At the r2SCAN+U level, Ca₂NiTe₄O₁₀Cl₂ [P1̄, triclinic] shows a specific isochoric heat capacity c_v at T = 298 K of 0.433 J/(g K).